When FeGdSi (space group No. 129) is calculated with PBE, the mass density is 7.37 g/cm³, the energy above the convex hull of competing phases is -49 meV atom⁻¹, the cohesive energy (E_coh) is 5.01 eV per atom and the DOS(EF) is 0.61 per eV per atom.
When CsNO3Ti2 (space group No. 2) is calculated with r2SCAN+rVV10, the mass density is 4.43 g/cm³, the energy above the convex hull of competing phases is 39 meV atom⁻¹ and the cohesive energy (E_coh) is 6.09 eV per atom.
When F6GeK2Sn (space group No. 146) is calculated with rev-vdW-DF2, the mass density is 2.85 g/cm³ and the energy above the convex hull of competing phases is 59 meV atom⁻¹.
We ran r2SCAN on BaP4Rh6 (space group No. 139) and found that its mass density is 8.03 g/cm³, its energy above the convex hull of competing phases is -8 meV atom⁻¹, its cohesive energy (E_coh) is 5.35 eV per atom and its DOS(EF) is 0.28 per eV per atom.
When IK2MgSb (space group No. 59) is calculated with optB86b-vdW, the mass density is 3.33 g/cm³ and the energy above the convex hull of competing phases is 56 meV atom⁻¹.
We ran r2SCAN on Ag2La2Mg (space group No. 71) and found that its mass density is 6.35 g/cm³, its energy above the convex hull of competing phases is 22 meV atom⁻¹, its cohesive energy (E_coh) is 3.31 eV per atom and its DOS(EF) is 0.78 per eV per atom.
We ran PBE on AuGe2Pt3Tb2 (space group No. 4) (no spin) and found that its mass density is 13.56 g/cm³ and its DOS(EF) is 0.46 per eV per atom.
We ran r2SCAN on double perovskite CrO6SbSr2 (space group No. 12) and found that its mass density is 6.04 g/cm³ and its cohesive energy (E_coh) is 5.23 eV per atom.
When CuFSrTe (space group No. 129) is calculated with r2SCAN, the mass density is 5.98 g/cm³, the energy above the convex hull of competing phases is 6 meV atom⁻¹ and the cohesive energy (E_coh) is 4.33 eV per atom.
We ran r2SCAN on LaIr3In4 (space group P4/mmm) and found that its mass density is 11.13 g/cm³, its cohesive energy (E_coh) is 4.81 eV per atom and its DOS(EF) is 0.65 per eV per atom.
We ran r2SCAN+rVV10 on Br6SnSr5 (space group No. 12) and found that its mass density is 3.74 g/cm³, its energy above the convex hull of competing phases is 50 meV atom⁻¹ and its cohesive energy (E_coh) is 3.80 eV per atom.
We ran r2SCAN on NdMg6Pt3 (space group P-6m2) and found that its mass density is 7.04 g/cm³ and its DOS(EF) is 0.391 per eV per atom.
We ran PBE on GeIn4La3 (space group No. 140) and found that its mass density is 6.83 g/cm³, its energy above the convex hull of competing phases is 8 meV atom⁻¹, its cohesive energy (E_coh) is 3.82 eV per atom and its DOS(EF) is 0.73 per eV per atom.
When Ta2Os5IrB (space group P4/nmm) is calculated with PBE, the mass density is 19.60 g/cm³, the energy above the convex hull of competing phases is 18 meV atom⁻¹, the cohesive energy (E_coh) is 8.31 eV per atom and the DOS(EF) is 0.59 per eV per atom.
When B4IrRh4 (space group No. 194) is calculated with r2SCAN, the mass density is 11.02 g/cm³, the energy above the convex hull of competing phases is 16 meV atom⁻¹, the cohesive energy (E_coh) is 6.33 eV per atom and the DOS(EF) is 0.46 per eV per atom.
When CoCs2F5 (space group No. 123) is calculated with r2SCAN+U, the mass density is 4.05 g/cm³ and the energy above the convex hull of competing phases is -19 meV atom⁻¹.